crystal	symmetry	system	theory	remark	result
LuIr	No. 194	-	LDA+U+SOC	-	density of electronic states g(E) within roughly 0.2 eV on either side of the Fermi level 0.737 states/eV per atom
VTl₂F₄	No. 139	-	PBEsol	-	density of electronic states g(E) within roughly 0.2 eV on either side of the Fermi level 0.505 states/eV per atom; spin polarization near the Fermi level 73.33 %; Hill shear modulus 6.79 GPa; E_Hill 19.44 GPa; elastic stiffness c11 95.53 GPa; elastic stiffness c12 32.52 GPa
Y₂CuNi	No. 123	-	rev-vdW-DF2	-	density of electronic states g(E) within roughly 0.2 eV on either side of the Fermi level 0.743 states/eV per atom
Ba₂Mn₂FeCoP₄	No. 21	at 9 GPa	HLE17	-	density of electronic states g(E) within roughly 0.2 eV on either side of the Fermi level 0.633 states/eV per atom
RuPd₅	No. 189	-	HSE06	-	density of electronic states g(E) within roughly 0.2 eV on either side of the Fermi level 1.156 states/eV per atom
LuPdSi	No. 194	-	N12	doubtful	density of electronic states g(E) within roughly 0.2 eV on either side of the Fermi level 0.536 states/eV per atom
HfTiSi	P4/nmm	-	SCAN	-	density of electronic states g(E) within roughly 0.2 eV on either side of the Fermi level 0.781 states/eV per atom
W₂VB₄	No. 71	-	SOGGA	-	density of electronic states g(E) within roughly 0.2 eV on either side of the Fermi level 0.381 states/eV per atom
Mn2InGa	P4/mmm	-	r2SCAN	-	density of electronic states g(E) within roughly 0.2 eV on either side of the Fermi level 0.659 states/eV per atom; average vF 4.221 10⁵ m/s; spin polarization near the Fermi level -48.57 %; maximum local spin moment 3.751 Bohr magnetons
vanadium(II) selenide (VSe)	No. 194	-2.4% biaxial strain in the (0001) plane	LDA+SOC	not the ground state	density of electronic states g(E) within roughly 0.2 eV on either side of the Fermi level 1.397 states/eV per atom; maximum local spin moment 1.960 Bohr magnetons; largest magnitude of the atomic orbital moment μL 0.044 Bohr magnetons
Mg3RhGa2	Immm	+2% uniaxial strain along [100], other dimensions held	mTASK	-	density of electronic states g(E) within roughly 0.2 eV on either side of the Fermi level 0.401 states/eV per atom
Zr₆NiIn₂	No. 189	-	OFR2	-	density of electronic states g(E) within roughly 0.2 eV on either side of the Fermi level 1.276 states/eV per atom
IrIn2	P4/mmm	-	r2SCAN-L	-	density of electronic states g(E) within roughly 0.2 eV on either side of the Fermi level 0.289 states/eV per atom; average vF 7.988 10⁵ m/s
Mg4Al	I4/m	-	LDA	-	density of electronic states g(E) within roughly 0.2 eV on either side of the Fermi level 0.406 states/eV per atom
Ga₃NAs₂	No. 156	at 3 GPa	r2SCAN	-	density of electronic states g(E) within roughly 0.2 eV on either side of the Fermi level 0.077 states/eV per atom
Sr2PtGe	Amm2	-	rSCAN	-	density of electronic states g(E) within roughly 0.2 eV on either side of the Fermi level 0.528 states/eV per atom; average vF 3.721 10⁵ m/s